Simulation summary

* orthorhombic CrN₆Ti₃Zr₂ [Amm2], neutral point defect V_{N} (site 5 of 6), 24-atom host supercell, chemical potentials taken from the elemental phases: GGA-PBEsol defect formation enthalpy ΔH_f 2.69 eV
* rhombohedral F₆FrRh (112̄0) surface [R3̄], t_film = 4.0 Å: GGA-PBEsol calculated band gap E_g 0.00 eV
* orthorhombic Mo₂Se₈VW [Pmm2], neutral point defect Vac_{Se} (next to 1 Mo and 2 V), supercell size: 24 atoms: rVV10 average DOS within approximately ±0.4 eV of the Fermi level 0.300 states/eV per atom, spin polarisation near the Fermi level 9.97 %, total spin moment per cell 1.645 μB, maximum atom-resolved spin moment 0.658 μB
* tetragonal PdTa (101) surface [P4/mmm], t_film = 11.5 Å: DFT-LDA (remark: doubtful: it includes the strain energy of another functional's geometry) E_surf 2.50 J/m^2
* Nb3WSeTe7 [Cm], Sb substituting for Nb (site 2 of 3), 1 in 9: HSE06 hybrid DFT (remark: doubtful: it includes the strain energy of another functional's geometry) substitutional energy 3.42 eV
* monoclinic HgPb₂S₅Sn₂ [Cm], point defect Br_{S} (site 5 of 5), 1 out of 15: PET-OMat-S (machine-learned potential) substitutional energy -0.35 eV
* monoclinic NbO₄Y, point defect Re_{Y}, 1 out of 8: GGA-PBEsol substitutional energy 10.27 eV
* monoclinic AuCuInIrSc₄ [P2/m]: r2SCAN meta-GGA volume 18.8 Å^3/atom
* trigonal Al₂C₂HfZr₃ [P3m1], point defect N_{C} (next to 6 Zr), 1 out of 8: HSE06 hybrid DFT average DOS within approximately ±0.4 eV of the Fermi level 0.261 states/eV per atom
* hexagonal ordered GaSe₀.₂₅S₀.₇₅ [P6̄m2], point defect Ge_{Ga} (site 4 of 4), 1 out of 24: HSE06+D3(BJ) calculated widest gap in the density of states around E_F 0.838 eV, calculated E_LUMO − E_HOMO 0.144 eV, maximum atom-resolved spin moment 0.167 μB
* monoclinic ordered Ti₂In₀.₅Ga₀.₅ [C2/m]: r2SCAN meta-GGA formation energy -0.29 eV atom⁻¹
* rhombohedral CaGaRhSr (112̄0) surface [R3m], t_film = 10.6 Å: GGA-PBEsol average DOS within approximately ±0.2 eV of the Fermi level 0.670 states/eV per atom
* CuGaMn, thin film exposing the (112̄0) face, t ≈ 8 Å, outermost Cu atoms replaced with Ag: GGA-PBEsol average DOS within approximately ±0.2 eV of the Fermi level 0.699 states/eV per atom, spin polarisation near the Fermi level -49.94 %, maximum atom-resolved spin moment 3.171 μB
* monoclinic Ge₆S₂Se₇Sn₄Te [Pm]: GGA-PBEsol volumetric mass density 5.835 g/cc, mean nearest-neighbour (NN) spacing 2.714 angstrom, lattice constant a 6.955 angstrom, unit-cell parameter b 4.019 angstrom, unit-cell parameter c 17.00 angstrom, lattice parameter β (conventional cell) 97.56 deg
* orthorhombic BaH₄Mg (110) surface [Cmcm], t_film = 3.9 Å: HSE06 hybrid DFT calculated band gap E_g 3.86 eV
* Na2LaYTeS3 [Pm]: HSE06 hybrid DFT calculated band gap E_g 2.22 eV
* tetragonal S₃Sc₄Si [I4/mmm], point defect Se_{S} (site 1 of 2), 1 out of 12: DFT-LDA (remark: doubtful: it includes the strain energy of another functional's geometry) substitutional energy 0.89 eV
* rhombohedral Ca₂Ir₃Si [R3̄m], neutral point defect Ir_{Si}, supercell size: 24 atoms: r2SCAN meta-GGA mean radial shift ⟨Δr⟩ of the defect's first neighbours (negative if inward) 0.083 angstrom, greatest distance moved by any host atom 0.102 angstrom
* hexagonal BiInN₂Sc₄ [P6̄m2]: GGA-PBEsol volume 17.0 Å^3/atom
* monoclinic Au₃BiInSb (010) surface [P2₁/m], t_film = 6.1 Å: GGA-PBEsol E_surf 0.64 J/m^2
* Cd2Zn5Te7 [R3m], Tl substituting for Cd (site 1 of 2), 1 in 6: HSE06 hybrid DFT calculated widest gap in the density of states around E_F 0.730 eV, calculated E_LUMO − E_HOMO 0.301 eV, total spin moment per cell 1 μB, maximum atom-resolved spin moment 0.181 μB
* tetragonal Al₃PtRu₂ (101) surface [P4/mmm], t_film = 8.6 Å: HSE06 hybrid DFT (remark: doubtful: it includes the strain energy of another functional's geometry) E_surf 2.66 J/m^2
* FePd3Ni4 [I4/mmm]: r2SCAN meta-GGA lattice constant a 3.728 angstrom, unit-cell parameter c 14.38 angstrom, volumetric mass density 10.13 g/cc, mean nearest-neighbour (NN) spacing 2.565 angstrom, mean Fe–neighbor distance (12 nearest neighbors) 2.580 angstrom
* orthorhombic CaCl₃K [Cmcm], point defect Na_{Ca}, 1 out of 6: HSE06 hybrid DFT total spin moment per cell 1 μB, maximum atom-resolved spin moment 0.157 μB
* hexagonal Al₂Ir (101̄0) surface [P6̄2m], t_film = 6.1 Å: r²SCAN+SOC work function φ 4.67 eV
* hexagonal BaFe₂H₆ (101̄1) surface [P6/mmm], t_film = 6.2 Å: HISS (remark: doubtful: this k-mesh is coarse for a metal) work function φ 3.20 eV
* triclinic CrRh₂Se₄ [P1̄], point defect Mn_{Rh}, 1 out of 8: HISS total spin moment per cell 5.4 μB, maximum atom-resolved spin moment 4.484 μB
* tetragonal AgAuIn (110) surface [I4mm], t_film = 6.7 Å: HISS (remark: doubtful) average DOS within approximately ±0.2 eV of the Fermi level 0.334 states/eV per atom
* rhombohedral Mo₆NaSe₈ [R3̄], point defect P_{Se} (next to 4 Mo), 1 out of 16: GGA-PBEsol average DOS within approximately ±0.4 eV of the Fermi level 0.510 states/eV per atom
* hexagonal Ca₃Ga₃Ge₂Pd [P6̄2m]: WC average DOS within approximately ±0.2 eV of the Fermi level 0.321 states/eV per atom
* CGaV₂ MAX phase, point defect Au_{V}, 1 out of 16: optB88-vdW (remark: doubtful: it includes the strain energy of another functional's geometry) substitutional energy 3.43 eV
* AgCu3Ni2Sn2 [R-3m], (11-20) surface, 4.3 Å film: GGA-PBEsol (remark: doubtful) average DOS within approximately ±0.2 eV of the Fermi level 0.506 states/eV per atom